DFT results

rVV10 gives monoclinic MnCl₂ (#12) ((001) biaxial strain, ε = -2.4%) a maximum local spin moment of 4.313 μB, a strain-induced change in total energy of 6.337 meV per atom and an average in-plane normal stress (+ tensile, − compressive) of -1.921 GPa.